DFT results

YIrAl<sub>4</sub>Si<sub>2</sub> (P4/mmm, tetragonal) by DFT-r2SCAN -> unscreened Drude plasma energy 3.95 eV, lowest of the three principal unscreened plasma energies 3.25 eV, lowest-energy plasmon 16.75 eV, LSPR quality factor −ε′/ε″ (λ = 633 nm) 0.02, solar absorptance at zero transmittance 42 %, light transmittance τ<sub>v</sub> of a 10 nm layer 21 %
HfZrC (C2/m, monoclinic) by DFT-r2SCAN -> single-crystal elastic constant C11 214 GPa, single-crystal elastic constant C12 31.4 GPa, single-crystal elastic constant C13 134 GPa, single-crystal elastic constant C22 316 GPa, single-crystal elastic constant C23 83.4 GPa, single-crystal elastic constant C33 196 GPa
Zr4O (Cmce) by DFT-r2SCAN -> single-crystal elastic constant C11 232 GPa, single-crystal elastic constant C12 83.1 GPa, single-crystal elastic constant C13 90.0 GPa, single-crystal elastic constant C22 218 GPa, single-crystal elastic constant C23 59.0 GPa, single-crystal elastic constant C33 206 GPa
MnNbS<sub>4</sub> (P2/m, monoclinic) by r2SCAN+rVV10 -> Mn–S nearest-neighbor distance 2.38 Å, Nb–S nearest-neighbor distance 2.43 Å
CsTl2PbBr5 (Immm) by r2SCAN+rVV10 -> ΔH<sub>f</sub> -1.18 eV per atom
C<sub>7</sub>H<sub>7</sub>ClCuNO<sub>2</sub> (P2<sub>1</sub>/c, monoclinic) by r2SCAN+rVV10 shifted to the HSE06 gap -> long-wavelength refractive index 1.83, optical dielectric constant 3.36, index of refraction at 589 nm 1.91, Δn(λ → ∞) 0.371, birefringence Δn at 589 nm 0.435, photon energy at which the direct absorption coefficient reaches 1 μm⁻¹ 2.63 eV
Au5GeSb4 (I4/mmm) by DFT-r2SCAN -> calculated energy band gap 0.00 eV
C<sub>6</sub>N<sub>3</sub>S<sub>2</sub>F<sub>8</sub> (P-1, triclinic) by r2SCAN + SOC -> SOC-induced valence-band spin splitting 0.00 meV, coefficient α of the SOC-induced valence-band spin splitting 0.00 eV Å, conduction band spin-splitting energy 0.00 meV, spin-splitting parameter α of the conduction band 0.00 eV Å
ZnSb<sub>2</sub>H<sub>4</sub>F<sub>16</sub> (P-1, triclinic) by DFT-HSE06 -> calculated minimum vertical gap between the valence and conduction bands 7.21 eV, calculated electronic band gap E<sub>g</sub> with SOC included 7.17 eV, calculated direct band gap with SOC 7.21 eV
SiBr4 (P21/c) by r2SCAN+rVV10 -> EFG tensor eigenvalue V<sub>zz</sub> for Si -0.06 ×10²¹ V/m², EFG asymmetry parameter η at the Si site 0.71
CuAgAl (C2/m, monoclinic) by DFT-r2SCAN -> imaginary part of the dielectric constant due to interband transitions at 3 eV 12, imaginary part of the dielectric constant due to interband transitions at 5 eV 4.7
Zr<sub>3</sub>V<sub>2</sub>Ge<sub>3</sub> (P6<sub>3</sub>/mcm, hexagonal) by DFT-r2SCAN -> single-crystal elastic constant C11 267 GPa, single-crystal elastic constant C12 126 GPa, single-crystal elastic constant C13 25.4 GPa, single-crystal elastic constant C33 290 GPa, single-crystal elastic constant C44 70.7 GPa
PtAl<sub>4</sub>Si (P4/mmm, tetragonal) by DFT-r2SCAN -> calculated electronic band gap E<sub>g</sub> with SOC included 0.00 eV
Sc<sub>3</sub>AgGa<sub>2</sub> (P4/mmm, tetragonal) by DFT-r2SCAN -> real part ε<sub>1</sub> of the complex permittivity for 633 nm light -2.8, absorptive part ε<sub>2</sub> of the complex permittivity for 633 nm light 24
silver(I) hexafluoroantimonate (Ia-3, cubic) by DFT-r2SCAN -> EFG tensor eigenvalue V<sub>zz</sub> for Ag 6.14 ×10²¹ V/m², EFG asymmetry parameter η at the Ag site 0.00, EFG tensor eigenvalue V<sub>zz</sub> for Sb -0.64 ×10²¹ V/m², EFG asymmetry parameter η at the Sb site 0.00, Sb quadrupolar coupling magnitude 8.35 MHz, highest nuclear quadrupole resonance frequency of antimony 2.51 MHz
InGa<sub>2</sub>Bi<sub>2</sub> (P4/mbm, tetragonal) by r2SCAN+rVV10 -> indium 5s density of states at the Fermi energy per eV per indium atom 0.092, indium 5p density of states at the Fermi energy per eV per indium atom 0.23, gallium 4s density of states at the Fermi energy per eV per gallium atom 0.11, gallium 4p density of states at the Fermi energy per eV per gallium atom 0.23, bismuth 6s density of states at the Fermi energy per eV per bismuth atom 0.034, bismuth 6p density of states at the Fermi energy per eV per bismuth atom 0.43
Ba2Sr3Pd (Immm) by DFT-r2SCAN -> B<sub>0</sub> 13 GPa
Zn3MnFe8O16 (P-4m2) by r2SCAN+U -> ΔH<sub>f</sub> -1.74 eV per atom
PdCaBaSi3 (Fmmm) by DFT-r2SCAN -> Ca quadrupolar coupling magnitude 0.941 MHz, highest nuclear quadrupole resonance frequency of calcium 0.194 MHz, EFG tensor eigenvalue V<sub>zz</sub> for Pd 17.0 ×10²¹ V/m², EFG asymmetry parameter η at the Pd site 0.05, Pd quadrupolar coupling magnitude 271 MHz, highest nuclear quadrupole resonance frequency of palladium 81.1 MHz
AuSiP (R3m, rhombohedral) by DFT-r2SCAN -> density of states effective mass for electrons 0.59 m_e, N<sub>c</sub> at 300 K 1.1e+19 cm^-3, CB1–CB2 separation 1.45 eV, hole effective mass m<sub>h</sub>* 0.26 m_e, hole DOS mass m<sub>dh</sub> 3.1 m_e, effective DOS N<sub>v</sub> (T = 300 K) 1.4e+20 cm^-3
Sc<sub>6</sub>Pd<sub>2</sub>S (P2<sub>1</sub>/c, monoclinic) by DFT-r2SCAN -> ΔH<sub>f</sub> -0.84 eV per atom
HfTi<sub>2</sub>AlN (Cmcm, orthorhombic) by DFT-r2SCAN -> CIELAB lightness 75, color coordinate a* -1, CIELAB b* 0.00, CIELAB chroma C* 1
Mg<sub>2</sub>NbPd<sub>9</sub> (P4/mmm, tetragonal) by DFT-r2SCAN -> Fermi-level density of states 0.64 per eV per atom
Li<sub>3</sub>Mg<sub>2</sub>ReO<sub>6</sub> (C2/m, monoclinic) by DFT-r2SCAN -> net magnetic moment μ 0.00 μB per atom
Sb<sub>2</sub>TeSe<sub>2</sub> (R-3m, rhombohedral) by r2SCAN+rVV10 -> rigidity modulus 21.1 GPa, Young's modulus E 52.4 GPa, Poisson ratio (ν) 0.24, density ρ 6.07 g/cm3, hydrostatic bulk modulus 30.9 GPa, A^U 1.4
Zr<sub>2</sub>TaSe<sub>6</sub> (C2/m, monoclinic) by r2SCAN+rVV10 -> imaginary part of the dielectric constant due to interband transitions at 0.5 eV 3.5, imaginary part of the dielectric constant due to interband transitions at 0.75 eV 1.1, imaginary part of the dielectric constant due to interband transitions at 1 eV 1.3, imaginary part of the dielectric constant due to interband transitions at 1.25 eV 5.5, imaginary part of the dielectric constant due to interband transitions at 1.5 eV 7.9, imaginary part of the dielectric constant due to interband transitions at 2 eV 15
PbTc<sub>2</sub>O<sub>6</sub> (R-3m, rhombohedral) by DFT-r2SCAN -> 6s orbital population per Pb atom (occupied states) 1.8, occupied Pb 6s band centre relative to E<sub>F</sub> -7.05 eV, 6p orbital population per Pb atom (occupied states) 0.9, occupied Pb 6p band centre relative to E<sub>F</sub> -4.34 eV, 4d orbital population per Tc atom (occupied states) 4.6, occupied Tc 4d band centre relative to E<sub>F</sub> -4.56 eV
TiRuRhPt (Pmmm, orthorhombic) by DFT-r2SCAN -> unscreened Drude plasma energy 5.96 eV, lowest of the three principal unscreened plasma energies 5.58 eV, lowest-energy plasmon 11.98 eV, solar absorptance at zero transmittance 34 %, light transmittance τ<sub>v</sub> of a 10 nm layer 8 %, hyperbolic spectral bandwidth Δ(ħω) 0.00 eV
PdAgZn<sub>2</sub> (Fm-3m, cubic) by DFT-r2SCAN -> reflectance (λ = 450 nm) 39 %, reflectance (λ = 550 nm) 92 %, reflectance (λ = 633 nm) 95 %, reflectance (λ = 650 nm) 96 %
K<sub>2</sub>NaCeCl<sub>6</sub> (P2<sub>1</sub>/c, monoclinic) by DFT-HSE06 -> calculated minimum vertical gap between the valence and conduction bands 4.86 eV
MgMn<sub>2</sub>Ge<sub>4</sub>O<sub>12</sub> (C2, monoclinic) by r2SCAN+U -> bandgap pressure coefficient α<sub>P</sub> 15.6 meV/GPa, calculated change in band gap per unit volumetric strain -1.78 eV, calculated derivative of the smallest direct gap with respect to ln V -1.58 eV, d ln μ/d ln V of the magnetic moment μ 0.15, hydrostatic bulk modulus 114 GPa
Fe2HfSnO6 (P1), 119Sn Mössbauer spectrum by DFT-r2SCAN -> Sn Mössbauer isomer shift with respect to CaSnO<sub>3</sub> or SnO<sub>2</sub> 0.18 mm/s, quadrupolar splitting for Sn -0.32 mm/s, EFG tensor eigenvalue V<sub>zz</sub> for Sn 3.51 ×10²¹ V/m², EFG asymmetry parameter η at the Sn site 0.75